DFT results

According to PET-OMat-S+D3(BJ) (machine-learned potential), a (100)-oriented In2AlP2As surface in Imm2, orthorhombic (6.2 Å thick layer) has a surface formation energy of 0.89 J/m2.
According to PBE, a C dopant on a N site (C_N) in Zr2AlN in P6_3/mmc, hexagonal (1 out of 8) has a ΔE_sub of 1.40 eV.
At the PBEsol level, a neutral Zr self-interstitial (Zr_i) in ordered Hf0.5Zr0.5O2 in P-4m2, tetragonal (vs. pure elements, 24 atoms/cell) (remark: doubtful: it includes the strain energy of another functional's geometry) shows an energy of formation of 2.74 eV.
According to rSCAN, WIrRu2O8 in P2/m, monoclinic (remark: doubtful: it includes the strain energy of another functional's geometry) has a formation energy per atom of -1.38 eV atom⁻¹.